First-principles data

Formula; Space group; Method; Configurational energy relative to the ordered C2 structure containing 33% unlike pairs [meV atom⁻¹]
TeSe5; P2; PET-OMAD-S+D3(BJ) (machine-learned potential); -9.367